Computed values

DFT (r2SCAN) predicts that MnPdAs (P$\bar{6}$2m, #189) has a worst-axis ρ$_{0λ}$ of 29.7 ×10⁻¹⁶ Ω m² and a spin polarisation of the current of 76 %.
DFT (r2SCAN) predicts that La$_3$Zn$_2$In (P4/mmm, #123) has a volume of 27.9 Å^3/atom.
r²SCAN+rVV10 gives Th3P4-type Th$_3$Sb$_4$ an average net Bader charge per Th atom of 1.76 e and an average net Bader charge per Sb atom of -1.32 e.
r²SCAN+rVV10 predicts that Tl$_2$MgNpS$_4$ (P2/m, #10) has a total magnetic moment per atom of 0.00 μB per atom.